DFT results

r²SCAN predicts that C1 Hf1 Zr1 [No. 12] has a formation enthalpy of -0.73 eV per atom. r²SCAN gives Zr2Fe3Al [P63/mmc] a formation enthalpy of -0.31 eV per atom. r²SCAN gives ZnTi2VN2 [P63/mmc] a formation enthalpy of -1.17 eV per atom. r²SCAN+rVV10 predicts that As3 Ga5 Te3 [No. 25] has a formation enthalpy of -0.40 eV per atom. r²SCAN+rVV10 predicts that Cs2 S1 Se2 Si1 [No. 12] has a formation enthalpy of -1.25 eV per atom. r²SCAN gives HoGeSi [Cmcm] a formation enthalpy of -0.61 eV per atom. r²SCAN predicts that Co1 Ga1 Mn1 [No. 107] has a formation enthalpy of -0.25 eV per atom. r²SCAN gives Li2GeTe3 [Cmc21] a formation enthalpy of -0.61 eV per atom. r²SCAN gives La4Bi3Te [I4/mmm] a formation enthalpy of -1.47 eV per atom. HSE predicts that Be1 O4 Zn3 [No. 121] has a formation enthalpy of -1.82 eV per atom. r²SCAN predicts that Mo1 Ru1 V2 [No. 216] has a formation enthalpy of -0.17 eV per atom. r²SCAN predicts that Hf3 Ir2 Mn1 [No. 65] has a formation enthalpy of -0.73 eV per atom. r²SCAN gives Hf2Al4C5 [R-3m] a formation enthalpy of -0.53 eV per atom. r²SCAN gives Al2 Zn1 Zr1 [No. 123] a formation enthalpy of -0.52 eV per atom. rev-vdW-DF2 predicts that Hg2 La1 [No. 191] has a formation enthalpy of -0.54 eV per atom. r²SCAN+rVV10 gives Cd1 Cs1 La1 Te3 [No. 63] a formation enthalpy of -1.37 eV per atom.